Ta4AlC3 (space group P63/mmc), Na substituting for Ta (3-fold site), 12.5% Na by rSCAN -> density of states N(E) averaged over approximately E<sub>F</sub> ± 0.4 eV 0.286 states/eV per atom
ScPdGa<sub>4</sub> (space group P2<sub>1</sub>/m) by HSE12s -> density of states N(E) averaged over approximately E<sub>F</sub> ± 0.4 eV 0.226 states/eV per atom